DFT results

Formula & Symmetry & Functional & Mean bond length between the Al site and its 6 nearest neighbours [Å] \\
\hline
Ag2 Al3 Li1 O6 & C2/m & r2SCAN & 1.917 \\
ScAlN2 & C2/m & r2SCAN & 2.113 \\
Al1 N6 Sc2 Y3 & C2/m & HSE06 & 2.231 \\
Al4AsSbBi2 & P2/m & r2SCAN & 2.870 \\
Al1 In1 K2 O4 & P2/m & r2SCAN & 2.014 \\
Al2 N5 Sc3 & C2/m & PBEsol & 2.110 \\
AgAlTe2O8 & C2/m & r2SCAN & 1.901 \\
Al2 O7 Si2 & C2/m & HSE06 & 1.944 \\